MgCoAlO4 (001) [Imma, No. 74] / DFT-r2SCAN / adsorption energy of H2O on a metal or metalloid ion: -1.02 eV / adsorption energy of CO on a metal or metalloid ion: -1.41 eV
WMoS4 [P-6m2], interstitial H / r²SCAN+rVV10, against HSE06's band edges / defect's donor level, below the conduction-band bottom: 0.48 eV / defect's deepest level, from the nearer band edge: 0.48 eV / formation energy of interstitial H⁺ at the valence-band top: 1.44 eV
Zn3Au2O6 [Cccm, No. 66] / DFT-r2SCAN / shear modulus: 25 GPa / Young's modulus: 69 GPa
K4Mo14N21 [R3] / DFT-r2SCAN / shear modulus: 59 GPa / Young's modulus: 155 GPa